First-principles data

Q: What does PBEsol+DMFT give for gallium incorporated on the zinc sublattice (site 1 of 5) in ζ-FeZn<sub>13</sub> (Ga doping level: 3.85%)?
A: The largest persistent d-electron local moment in the paramagnet is 0.298 μ_B and the largest instantaneous d-shell magnetic moment is 1.660 μ_B.

Task: estimate the PBEsol+DMFT result for K substituting for Rb in Rb2LiCrBr6 [P-3m1] (1 in 6).
Answer: largest persistent d-electron local moment in the paramagnet 3.162 μ_B and largest instantaneous d-shell magnetic moment 3.333 μ_B